GGA-PBEsol gives In₃Y₂SbTe₆ in Cm, no. 8 a G_VRH of 16.58 GPa, a Hill-averaged Young's modulus of 42.45 GPa, a largest normal-mode wavenumber at the simulation cell's Brillouin-zone center of 171.0 cm⁻¹, an energy relative to the composition-weighted average of InYTe₂ and InSbTe₂ in their R3m forms of 9.818 meV per atom, a Poisson's ratio (Hill) of 0.281 and a polycrystalline P-wave velocity of 3.004 km/s. GGA-PBEsol predicts that Ca₃W₂N₆ in I4/mmm, no. 139 (remark: without LO-TO splitting) has a highest-frequency Γ mode without LO–TO splitting of 923 cm⁻¹. HSE gives Zn2STe in P3m1 (-2.4% biaxial strain in the (11-20) plane) an atomic volume of 23.7 Å³/atom. GGA-PBEsol gives B1 CaO (+3.6% shear strain between [110] and [001]) an E(ε) − E(0) of 4.239 meV per atom and a shear component of the stress tensor of 2.787 GPa. mBEEF predicts that GaAlBi2 in R3m has a computed band-gap energy of 0.00 eV. SevenNet-0 (machine-learned potential) predicts that MgTiPd₂ in Fm-3m, no. 225 has an atomic volume of 16.1 Å³/atom. LDA gives ZrV3CN3 in Amm2 (remark: doubtful: it includes the strain energy of another functional's geometry) a formation energy of -1.26 eV/atom. vdW-DF3-opt2 gives Si₃C in Imm2, no. 44 (-3% biaxial strain in the (001) plane) an atomic volume of 14.4 Å³/atom.